{"compound": "gaseous TaCl4(OEt)", "system": "name: tetrachloro(ethoxo)tantalum", "method": "ωB97M-V//ωB97X-D3(BJ)", "Ta 5d share of the extra electron's orbital in the relaxed anion [%]": 69, "Cl 3p share of the extra electron's orbital in the relaxed anion [%]": 24, "share of the extra electron's orbital in the relaxed anion that lies outside the free atoms' occupied shells [%]": 7, "root-mean-square radius of the extra electron's orbital in the relaxed anion [Å]": 1.7}
{"compound": "gaseous Ta(NMe2)5", "system": "name: pentakis(dimethylamido)tantalum (PDMAT)", "method": "ωB97M-V//ωB97X-D3(BJ)", "remark": "the ion is at best metastable", "Ta 5d share of the extra electron's orbital in the relaxed anion [%]": 78, "N 2p share of the extra electron's orbital in the relaxed anion [%]": 12, "root-mean-square radius of the extra electron's orbital in the relaxed anion [Å]": 1.8}